Calculated properties

We ran PET-OMAD-S (machine-learned potential) on Au3Pd2 (I4/mmm, no. 139) and found that its compression modulus is 175 GPa.
We ran PET-MAD-S 1.6 (machine-learned potential) on RaSnO3 (Pm-3m) and found that its compression modulus is 138 GPa.
We ran r2SCAN+D3(BJ) on AsTeS2 (P1, no. 1) and found that its compression modulus is 8 GPa.
We ran Stillinger-Weber (force field) on Cd7S4TeSe2 (Cm) and found that its compression modulus is 56 GPa.
We ran PET-OMat-S (machine-learned potential) on Hf2W3CN4 (P3m1, no. 156) and found that its compression modulus is 318 GPa.
When Cu2GeSe2Te (Imm2, no. 44) is calculated with PET-OMAD-S (machine-learned potential), the compression modulus is 63 GPa.
We ran r2SCAN on CaMg3 (P63/mmc, no. 194) and found that its compression modulus is 32 GPa.
When SrPb3S4 (Pm-3m, no. 221) is calculated with PBEsol, the compression modulus is 59 GPa.
We ran PBEsol on Sr2MgAl (P4mm, no. 99) and found that its compression modulus is 22 GPa.
When Ba2TlSbO6 (I4/m, no. 87) is calculated with HSE06 (remark: doubtful: the cell is unstable against strain in DFT), the compression modulus is 135 GPa.
When TiNbC2 (P-6m2, no. 187) is calculated with PBEsol, the compression modulus is 232 GPa.
When Ca2Sn3As (Cm, no. 8) is calculated with PBEsol, the compression modulus is 42 GPa.
When SrMgAgAl2 (Imm2) is calculated with SevenNet-l3i5 (machine-learned potential), the compression modulus is 47 GPa.
When Nb4Ni4Si3Ge (I4mm, no. 107) is calculated with MACE-MPA-0 (machine-learned potential), the compression modulus is 201 GPa.
We ran SevenNet-l3i5+D3(BJ) (machine-learned potential) on Ba2PSbO6 (Fm-3m) and found that its compression modulus is 136 GPa.
We ran PBEsol on Au2CdI4 (I-42m) and found that its compression modulus is 16 GPa.
We ran PET-OMat-S (machine-learned potential) on K2Y2Se3S (Cm, no. 8) and found that its compression modulus is 36 GPa.
When Ag2La2ON3 (Pm, no. 6) is calculated with SevenNet-l3i5 (machine-learned potential), the compression modulus is 81 GPa.
When Mg4TeSe3 (P-43m, no. 215) is calculated with PBEsol, the compression modulus is 45 GPa.
When Ga5P4As (I-4, no. 82) is calculated with GFN1-xTB (tight binding), the compression modulus is 67 GPa.
We ran HSE06 on SrFeIrP2 (I-4m2, no. 119) and found that its compression modulus is 104 GPa.
When HfZrSn2O8 (C2, no. 5) is calculated with SevenNet-l3i5 (machine-learned potential), the compression modulus is 160 GPa.
We ran r2SCAN on Ga2CrN3 (C2/m, no. 12) and found that its compression modulus is 253 GPa.
When WRuIr2 (Amm2) is calculated with PBEsol, the compression modulus is 376 GPa.
We ran HSE06 on Sc2NiAg (P4/mmm, no. 123) and found that its compression modulus is 95 GPa.
We ran MACE-MPA-0 (machine-learned potential) on Pt3Sn4 (C2/m, no. 12) and found that its compression modulus is 92 GPa.
We ran SevenNet-0 (machine-learned potential) on RbInO2 (R-3m, no. 166) and found that its compression modulus is 82 GPa.
We ran PBEsol on Ca4GeSe5 (I4) and found that its compression modulus is 51 GPa.
When W2Si3C5 (R3m) is calculated with PET-OMAD-S (machine-learned potential), the compression modulus is 229 GPa.
We ran MACE-MPA-0 (machine-learned potential) on Gd3Sc3TeO12 (R3) and found that its compression modulus is 134 GPa.
We ran LDA on PdCu2Sn2 (P-6m2) and found that its compression modulus is 120 GPa.
When Mg2LaPd2 (I4/mmm, no. 139) is calculated with PET-OMat-S (machine-learned potential), the compression modulus is 68 GPa.